Ti3W3C2N4 in #156, lattice fixed to that of Ti3Cr3C2N4 / LDA (remark: doubtful) / density of states within about 0.4 eV of the Fermi level: 0.380 states/eV per atom
CuMgO2 in P4/mmm / PBEsol (remark: doubtful) / density of states within about 0.4 eV of the Fermi level: 0.396 states/eV per atom
WZrGe2Si2 in #38, lattice fixed to that of WMoGe2Si2 / PBE / density of states within about 0.4 eV of the Fermi level: 0.322 states/eV per atom
Sb2S in #64, at 4 GPa / PBEsol / density of states within about 0.4 eV of the Fermi level: 0.459 states/eV per atom
TiVSi4 in #13, -1% uniaxial strain parallel to [100] / LDA / density of states within about 0.4 eV of the Fermi level: 0.370 states/eV per atom / energy relative to the unstrained cell: 1.067 meV/atom / uniaxial stress, positive in tension: -2.567 GPa
La2MgIn9 in #164, (0001) in-plane biaxial strain of -3% / PBE / density of states within about 0.4 eV of the Fermi level: 0.461 states/eV per atom / energy relative to the unstrained cell: 18.05 meV/atom / mean in-plane stress, positive in tension: -3.849 GPa
Ti5NiGe3Si3 in #44 / WC / density of states within about 0.4 eV of the Fermi level: 0.703 states/eV per atom
Ti3VSi8 in #38 / BLYP / density of states within about 0.4 eV of the Fermi level: 0.427 states/eV per atom